Simulation summary

| Compound | Symmetry | Functional | Result |
|---|---|---|---|
| Y3Rh2Ge4 | C2/m | r2SCAN meta-GGA | unscreened plasma energy of free electrons 2.85 eV; least unscreened plasma energy over polarisations 2.07 eV; lowest plasmon 16.07 eV; sunlight absorbed by an opaque piece 48 %; daylight through a 10 nm film 27 %; width of hyperbolic range 0.00 eV |
| Ni9SnSi2 | P4/mmm | r2SCAN meta-GGA | unscreened plasma energy of free electrons 1.96 eV; least unscreened plasma energy over polarisations 1.72 eV; lowest plasmon 18.75 eV; plasmonic quality −ε1/ε2 at 633 nm 0.55; sunlight absorbed by an opaque piece 34 %; daylight through a 10 nm film 21 % |
| SrRhAl9 | P6_3/mmc | r2SCAN meta-GGA | unscreened plasma energy of free electrons 4.04 eV; lowest plasmon 15.13 eV; plasmonic quality −ε1/ε2 at 633 nm 0.26; sunlight absorbed by an opaque piece 34 %; daylight through a 10 nm film 15 %; width of hyperbolic range 0.00 eV |
| NiPdPtIn | F-43m | r2SCAN meta-GGA | unscreened plasma energy of free electrons 3.91 eV; lowest plasmon 17.98 eV; plasmonic quality −ε1/ε2 at 633 nm 0.05; sunlight absorbed by an opaque piece 38 %; daylight through a 10 nm film 26 %; mean interband ε2 from 800 to 2500 nm 45 |
| ScHfIrGa | P4mm | r2SCAN meta-GGA | unscreened plasma energy of free electrons 4.41 eV; least unscreened plasma energy over polarisations 4.07 eV; lowest plasmon 15.31 eV; plasmonic quality −ε1/ε2 at 633 nm 0.07; sunlight absorbed by an opaque piece 44 %; daylight through a 10 nm film 25 % |
| Fe2Pt3Cu2 | Cmmm | r2SCAN meta-GGA | unscreened plasma energy of free electrons 5.28 eV; least unscreened plasma energy over polarisations 4.45 eV; lowest plasmon 22.55 eV; plasmonic quality −ε1/ε2 at 633 nm 0.23; sunlight absorbed by an opaque piece 35 %; daylight through a 10 nm film 19 % |
| MnNi4Pt | F-43m | r2SCAN meta-GGA | unscreened plasma energy of free electrons 4.79 eV; plasmonic quality −ε1/ε2 at 633 nm 0.18; sunlight absorbed by an opaque piece 35 %; daylight through a 10 nm film 21 %; mean interband ε2 from 800 to 2500 nm 42 |
| CeCoIn5 | P4/mmm | r2SCAN meta-GGA | unscreened plasma energy of free electrons 2.97 eV; least unscreened plasma energy over polarisations 2.70 eV; lowest plasmon 12.42 eV; plasmonic quality −ε1/ε2 at 633 nm 0.06; sunlight absorbed by an opaque piece 39 %; daylight through a 10 nm film 18 % |
| Nb2Pd5Pt5 | C2/m | r2SCAN meta-GGA | unscreened plasma energy of free electrons 2.76 eV; least unscreened plasma energy over polarisations 2.46 eV; sunlight absorbed by an opaque piece 35 %; daylight through a 10 nm film 11 %; width of hyperbolic range 0.00 eV; mean interband ε2 from 800 to 2500 nm 57 |
| Ta4AuC2S | P-6m2 | r2SCAN meta-GGA | unscreened plasma energy of free electrons 3.94 eV; least unscreened plasma energy over polarisations 2.71 eV; lowest plasmon 20.64 eV; plasmonic quality −ε1/ε2 at 633 nm 0.26; sunlight absorbed by an opaque piece 39 %; daylight through a 10 nm film 25 % |
| Ti2NbS6 | C2/m | r2SCAN+rVV10 | unscreened plasma energy of free electrons 2.86 eV; least unscreened plasma energy over polarisations 1.20 eV; lowest plasmon 7.78 eV; interband onset 0.53 eV; sunlight absorbed by an opaque piece 63 %; daylight through a 10 nm film 47 % |
| Ca2NiPt4Sn3 | P-4m2 | r2SCAN meta-GGA | unscreened plasma energy of free electrons 3.56 eV; least unscreened plasma energy over polarisations 2.65 eV; lowest plasmon 13.59 eV; plasmonic quality −ε1/ε2 at 633 nm 0.49; sunlight absorbed by an opaque piece 39 %; daylight through a 10 nm film 33 % |
| La2Pt3ZnGe4 | P-4m2 | r2SCAN meta-GGA | unscreened plasma energy of free electrons 4.59 eV; least unscreened plasma energy over polarisations 2.95 eV; lowest plasmon 14.82 eV; sunlight absorbed by an opaque piece 44 %; daylight through a 10 nm film 30 %; width of hyperbolic range 0.00 eV |
| GaZr4S8 | R-3m | r2SCAN+rVV10 | unscreened plasma energy of free electrons 2.11 eV; least unscreened plasma energy over polarisations 1.00 eV; lowest plasmon 19.02 eV; sunlight absorbed by an opaque piece 70 %; daylight through a 10 nm film 54 %; width of hyperbolic range 0.13 eV |
| SrRhPdSn2 | I-4m2 | r2SCAN meta-GGA | unscreened plasma energy of free electrons 4.73 eV; least unscreened plasma energy over polarisations 4.33 eV; lowest plasmon 12.08 eV; plasmonic quality −ε1/ε2 at 633 nm 0.29; sunlight absorbed by an opaque piece 42 %; daylight through a 10 nm film 46 % |
| Ti2BiS | R3m | r2SCAN meta-GGA | unscreened plasma energy of free electrons 3.78 eV; lowest plasmon 18.89 eV; plasmonic quality −ε1/ε2 at 633 nm 0.16; sunlight absorbed by an opaque piece 43 %; daylight through a 10 nm film 25 %; width of hyperbolic range 0.00 eV |